{"formula": "aqueous [Sc(C4H3O6)(H2O)4] complex", "case": "distorted capped trigonal prismatic, singlet, ligand bound by 1 alcohol O and 2 carboxyl O, protonated at alcohol O; ligand, in any protonation state: L-tartrate", "xc": "ωB97M-V/SMD//B3LYP-D4 with no outer waters", "ε_HOMO [eV]": -9.285, "lowest virtual orbital energy εL (possibly a diffuse state) [eV]": 0.492, "implicit-solvent free energy of solvation [kJ/mol]": -358.7, "total dipole moment [D]": 29.69}
{"formula": "aqueous [Mn(C2O4)(OH)(H2O)3]⁻", "case": "octahedral, sextet, ligand bound by 2 carboxyl O; ligand, in any protonation state: oxalate", "xc": "ωB97M-V/SMD//B3LYP-D4 with no outer waters", "ε_HOMO [eV]": -8.123, "lowest virtual orbital energy εL (possibly a diffuse state) [eV]": 0.616, "implicit-solvent free energy of solvation [kJ/mol]": -456.6, "dipole moment about the center of mass [D]": 21.36}
{"formula": "aqueous [Hg(C2O4)2(H2O)2]²⁻ ion", "case": "distorted square pyramidal, singlet, ligand bound by 3 carboxyl O; ligand, in any protonation state: oxalate", "xc": "ωB97M-V/SMD//B3LYP-D4 with no outer waters", "ε_HOMO [eV]": -9.296, "lowest virtual orbital energy εL (possibly a diffuse state) [eV]": 0.286, "implicit-solvent free energy of solvation [kJ/mol]": -825.0, "dipole moment about the center of mass [D]": 18.45}
{"formula": "[Rh(C3H2O4)(H2O)4]⁺ in aqueous solution", "case": "octahedral, singlet, ligand bound by 2 carboxyl O; ligand, in any protonation state: malonate", "xc": "ωB97M-V/SMD//B3LYP-D4 with no outer waters", "ε_HOMO [eV]": -10.273, "lowest virtual orbital energy εL (possibly a diffuse state) [eV]": -0.184, "implicit-solvent free energy of solvation [kJ/mol]": -490.6, "dipole moment about the center of mass [D]": 20.19}
{"formula": "aqueous [Fe(H3SiO4)2(H2O)4]", "case": "octahedral, quintet, ligand bound by 2 O, protonated at O ×6; ligand, in any protonation state: silicate", "xc": "ωB97M-V/SMD//B3LYP-D4 with no outer waters", "ε_HOMO [eV]": -8.097, "lowest virtual orbital energy εL (possibly a diffuse state) [eV]": 0.423, "implicit-solvent free energy of solvation [kJ/mol]": -281.9, "total dipole moment [D]": 23.31}
{"formula": "[La(H2PO4)2(H2O)7]⁺ in aqueous solution", "case": "tricapped trigonal prismatic, singlet, ligand bound by 2 phosphoryl O, protonated at phosphoryl O ×4; ligand, in any protonation state: phosphate", "xc": "ωB97M-V/SMD//B3LYP-D4 with no outer waters", "ε_HOMO [eV]": -10.508, "lowest virtual orbital energy εL (possibly a diffuse state) [eV]": 0.336, "implicit-solvent free energy of solvation [kJ/mol]": -511.7, "dipole moment about the center of mass [D]": 24.85}